Experimentally, Fe (Im-3m) has an ordered moment of 2.2 μB (bcc, for Fe, 0 K, neutron diffraction). LDA (VWN) predicts that ferrite (iron) has a density of states within about 0.2 eV of the Fermi level of 0.998 states/eV per atom, a mean Fermi velocity of 3.963 10⁵ m/s, a spin polarisation near the Fermi level of 44.64 % and a largest spin moment on one atom of 2.188 μB.
DFT-PBEsol predicts that Ba2 Hf1 Se6 Ti1 in P-3m1 (uniaxial strain ε = +1% along [0001]) has a density of states within about 0.2 eV of the Fermi level of 0.280 states/eV per atom, an energy relative to the unstrained cell of 0.631 meV/atom and a uniaxial stress, positive in tension of 0.891 GPa.
rev-vdW-DF2 gives C2 Ge2 Nb1 Si3 in Amm2 (2.5 GPa) a density of states within about 0.2 eV of the Fermi level of 0.319 states/eV per atom.
DFT (r2SCAN) predicts that Si5 Ta3 in P4/mmm (5 GPa) has a density of states within about 0.2 eV of the Fermi level of 0.722 states/eV per atom.
rev-vdW-DF2 gives Hf1 N2 Ta1 in P-3m1 a density of states within about 0.2 eV of the Fermi level of 0.419 states/eV per atom and a mean Fermi velocity of 4.743 10⁵ m/s.
DFT-PBEsol predicts that Zr4TiC2N3 in I4/mmm has a density of states within about 0.2 eV of the Fermi level of 0.306 states/eV per atom.
DFT-PBE predicts that Al3 Ir2 Mn3 in P-6m2 (uniaxial strain ε = +2% along [0001]) has a density of states within about 0.2 eV of the Fermi level of 0.597 states/eV per atom, a spin polarisation near the Fermi level of -32.21 %, a largest spin moment on one atom of 3.457 μB, an energy relative to the unstrained cell of 3.727 meV/atom and a uniaxial stress, positive in tension of 4.208 GPa.
DFT-PBE gives Mo2 Ni1 W1 in Cmm2 (uniaxial strain ε = -0.8% along [100]) a density of states within about 0.2 eV of the Fermi level of 0.769 states/eV per atom, a mean Fermi velocity of 4.673 10⁵ m/s, an energy relative to the unstrained cell of 0.558 meV/atom and a uniaxial stress, positive in tension of -1.692 GPa.
DFT (r2SCAN) predicts that L21 VMn2Si (remark: doubtful) has a density of states within about 0.2 eV of the Fermi level of 0.507 states/eV per atom, a mean Fermi velocity of 2.663 10⁵ m/s, a spin polarisation near the Fermi level of -5.52 %, a shear modulus (Hill average) of 52.30 GPa, a Young's modulus (Hill average) of 134.5 GPa and an elastic constant C11 of 120.6 GPa.
DFT-PBEsol predicts that B4 Co2 Fe1 Ni1 in Pm (uniaxial strain ε = +1% along [010]) (remark: doubtful) has a density of states within about 0.2 eV of the Fermi level of 0.201 states/eV per atom.
LAK predicts that LuScMn2O6 in P-3m1 has a density of states within about 0.2 eV of the Fermi level of 0.051 states/eV per atom, a spin polarisation near the Fermi level of 100 % and a largest spin moment on one atom of 3.741 μB.
DFT (r2SCAN) gives face-centered cubic palladium a density of states within about 0.2 eV of the Fermi level of 2.066 states/eV per atom and a mean Fermi velocity of 2.893 10⁵ m/s.
DFT-PBEsol gives Pb1 Se2 Zn1 in R-3m a density of states within about 0.2 eV of the Fermi level of 0.057 states/eV per atom, a shear modulus (Hill average) of 23.55 GPa, a Young's modulus (Hill average) of 63.19 GPa, an elastic constant C11 of 90.52 GPa, an elastic constant C12 of 53.87 GPa and an elastic constant C13 of 51.42 GPa.
DFT-PBEsol gives RbHg4As3 in P4/mmm a density of states within about 0.2 eV of the Fermi level of 0.296 states/eV per atom.
DFT (r2SCAN) predicts that Al4 Co2 Ir1 Ni1 in Pmm2 has a density of states within about 0.2 eV of the Fermi level of 0.258 states/eV per atom, a spin polarisation near the Fermi level of 36.89 % and a largest spin moment on one atom of 0.899 μB.
DFT (r2SCAN) predicts that ordered W0.5Mo0.5 in Amm2 (uniaxial strain ε = +0.75% along [010]) has a density of states within about 0.2 eV of the Fermi level of 0.467 states/eV per atom.
DFT-PBEsol gives Ag3 Pd1 Sn4 in P2/m a density of states within about 0.2 eV of the Fermi level of 0.350 states/eV per atom.
optB88-vdW predicts that an isolated sheet of S6 Sn1 Ta1 Ti1 has a density of states within about 0.2 eV of the Fermi level of 0.200 states/eV per atom.
DFT (LDA) gives Mn1 Ni1 P1 in P-62m a density of states within about 0.2 eV of the Fermi level of 0.658 states/eV per atom, a spin polarisation near the Fermi level of -55.36 % and a largest spin moment on one atom of 2.096 μB.
DFT-PBE gives TaWSi2 in R-3m a density of states within about 0.2 eV of the Fermi level of 0.752 states/eV per atom and a mean Fermi velocity of 4.540 10⁵ m/s.
DFT-PBE predicts that MnFeB2 in Pmc21 has a density of states within about 0.2 eV of the Fermi level of 0.475 states/eV per atom, a spin polarisation near the Fermi level of -60.50 % and a largest spin moment on one atom of 1.805 μB.
DFT-PBEsol predicts that Fe2 Ni1 Pd1 in P3m1 (10 GPa) has a density of states within about 0.2 eV of the Fermi level of 0.954 states/eV per atom, a mean Fermi velocity of 2.951 10⁵ m/s and a spin polarisation near the Fermi level of -56.13 %.
DFT (LDA) gives tetragonal Mo2B in I4/mcm (+2% biaxial strain in the (001) plane) a density of states within about 0.2 eV of the Fermi level of 0.769 states/eV per atom.
DFT (r2SCAN) gives Co1 Ga5 Lu1 in P4/mmm (uniaxial strain ε = -3% along [001]) a density of states within about 0.2 eV of the Fermi level of 0.261 states/eV per atom, an energy relative to the unstrained cell of 7.750 meV/atom and a uniaxial stress, positive in tension of -5.082 GPa.